Hf4NiGe (space group I422) / optB86b-vdW (remark: doubtful: it includes the strain energy of another functional's geometry) / formation energy: -0.46 eV/atom
orthorhombic Rh3Cu2Ag2 (space group #63) / PBEsol / formation energy: 0.16 eV/atom
chalcopyrite copper gallium diselenide / SevenNet-0+D3(BJ) (machine-learned potential) / formation energy: -0.45 eV/atom; vs measured: formation enthalpy -316.6 kJ/mol
BiIn3Se6 (space group P21/m) / OFR2 (remark: doubtful: it includes the strain energy of another functional's geometry) / formation energy: -0.55 eV/atom
orthorhombic Ge2Si7C (space group #44) / PBEsol / formation energy: 0.21 eV/atom
rhombohedral Co3PdNi4 (space group #160) / r2SCAN+rVV10 (remark: doubtful: it includes the strain energy of another functional's geometry) / formation energy: 0.06 eV/atom
trigonal Ni2Ag2In5Bi (space group #156) / PBEsol / formation energy: -0.01 eV/atom
tetragonal CaRuCuSi2 (space group #119) / N12 (remark: doubtful: it includes the strain energy of another functional's geometry) / formation energy: -0.53 eV/atom
monoclinic ZrNb2Te6 (space group #12), 2D slab, 1 layer thick / r2SCAN+rVV10 (remark: doubtful: it includes the strain energy of another functional's geometry) / formation energy: -0.58 eV/atom
orthorhombic ordered In0.5Ga0.5Se (space group #44) / SevenNet-l3i5+D3(BJ) (machine-learned potential) / formation energy: -0.51 eV/atom
cubic Cu3NiSe4 (space group #215) / revTPSS (remark: doubtful: it includes the strain energy of another functional's geometry) / formation energy: -0.04 eV/atom
orthorhombic ZrTaNi4Si4 (space group #65) / LAK (remark: doubtful: it includes the strain energy of another functional's geometry) / formation energy: -0.57 eV/atom
tetragonal Al2SiTe (space group #122) / HSE06 / formation energy: -0.22 eV/atom
trigonal InGaAlSb3 (space group #156) / r2SCAN+D3(BJ) / formation energy: -0.20 eV/atom
rutile iridium oxide / LDA (remark: doubtful: it includes the strain energy of another functional's geometry) / formation energy: -1.20 eV/atom; vs measured: formation enthalpy -242.7 kJ/mol (298.15 K)
monoclinic Zr2Sn3S7Se3 (space group #8), 2D slab, 1 layer thick / rVV10 / formation energy: -0.79 eV/atom
Cs2SrSn2Se4 (space group C2/m) / SevenNet-0 (machine-learned potential) / formation energy: -1.11 eV/atom
SnGe6Se3S2Te2 (space group Imm2) / PBEsol / formation energy: -0.20 eV/atom
monoclinic Pd5Te (space group #12) / HSE06 (remark: doubtful: it includes the strain energy of another functional's geometry) / formation energy: -0.33 eV/atom
Rh3Cu5 (space group Cmmm) / SevenNet-l3i5 (machine-learned potential) / formation energy: 0.09 eV/atom
tetragonal HfWTi2O8 (space group #115) / TM (remark: doubtful: it includes the strain energy of another functional's geometry) / formation energy: -2.84 eV/atom
hexagonal lanthanum lutetium oxide (LaLuO3) (space group #194) / WC (remark: doubtful: it includes the strain energy of another functional's geometry) / formation energy: -3.61 eV/atom
W4Ru3Ir (space group Fmm2) / r2SCAN / formation energy: 0.00 eV/atom
rhombohedral Cd3Hg2Zn2S7 (space group #160) / PET-OMat-S (machine-learned potential) / formation energy: -0.52 eV/atom